Calculated properties

Compound & Symmetry & Method & ΔH$_f$ [eV atom⁻¹] \\
\hline
CsCoFeO$_4$ & No. 159 & r2SCAN+U & -1.43 \\
MnPt$_3$O$_7$ & No. 148 & r2SCAN+U+rVV10 & -0.83 \\